Computed values

Crystal	Symmetry	Method	Result
TaSi2C3	P3m1	r2SCAN	volume 12 Å3/atom
Fe3Co2	Fmmm	PBEsol	calculated band gap 0.0 eV